First-principles data

Sc2ZrN3 [P-3m1] by DFT (PBEsol) → DOS within ~0.2 eV of E_F 0.172 states/eV per atom, arithmetic mean of the Voigt and Reuss shear moduli 174.2 GPa, Young's modulus (Voigt–Reuss–Hill average) 417.4 GPa, elastic modulus C11 463.3 GPa, elastic modulus C12 112.6 GPa, elastic modulus C13 118.4 GPa
Br2ClF6K3 [C2/m] by HSE06 hybrid DFT → mean atomic volume 24.2 Å³/atom